ScHfOsAl in F4̄3m | r²SCAN | ρ_calc: 10.35 g/cm3 | cohesive energy: 6.05 eV per atom | total density of states (TDOS) at E_F: 0.099 per eV per atom
YCd₂ in P6/mmm | r²SCAN | ρ_calc: 7.14 g/cm3 | cohesive energy: 2.47 eV per atom | total density of states (TDOS) at E_F: 0.612 per eV per atom
YCo2B2 in I4/mmm | r²SCAN+rVV10 | ρ_calc: 6.51 g/cm3 | formation energy ΔE_cp relative to the most competing phases: -46 meV atom⁻¹ | cohesive energy: 5.92 eV per atom | total density of states (TDOS) at E_F: 0.30 per eV per atom
Fe₄Al in R3̄m | r²SCAN | ρ_calc: 6.94 g/cm3 | formation energy ΔE_cp relative to the most competing phases: 1 meV atom⁻¹ | cohesive energy: 4.61 eV per atom | total density of states (TDOS) at E_F: 0.60 per eV per atom